Calculated properties

At the HSE06 ΔSCF on r²SCAN+rVV10 geometries level, a C atom (bonded to 2 H, and to O and 2 Hf of the surface) of intact adsorbed CH2 on am-HfO2 with a surface OH concentration of 6.7 per nm² (adsorbed at a surface density of 0.84 × 10¹⁴ per cm²) (remark: not checked against measurements; one small patch, and a learned potential made the glass; at best metastable, as a reacted form is lower; a bond of the surface opens) shows a C 1s binding energy shift relative to C bonded to 4 H in gas-phase CH4 of -1.86 eV.